Computed values

Compound & Space group & Case & Functional & Remark & Result \\
\hline
SiC & No. 186 & interstitial C at the core of the basal 90° Shockley partial dislocation with C core atoms, 4H polytype, Burgers vector 1/3⟨1-100⟩, line along ⟨11-20⟩, glide plane (0001), core structure: glide set, with the double-period reconstruction, one defect per 12.3 Å of line & dielectric-dependent r2SCAN hybrid on r2SCAN geometries & the same calculation in r2SCAN missed its lab check in Si & binding energy to the dislocation (positive if they attract, charge 0) 5.47 eV \\
Si & No. 227 & Fe_i at the 90° Shockley partial, Burgers vector 1/6⟨112⟩, line along ⟨110⟩, glide plane (111), core structure: glide set, with the single-period reconstruction, one defect per 15.4 Å of line & HSE06 on r2SCAN geometries & the same calculation in r2SCAN missed its lab check; for the charge and state that HSE06 prefers; the clean core has a lower form, which was corrected for & binding energy to the dislocation (positive if they attract, Fermi level 0.1 eV above the valence band) 0.26 eV; binding energy to the dislocation (positive if they attract, Fermi level 0.98 eV above the valence band) 0.22 eV \\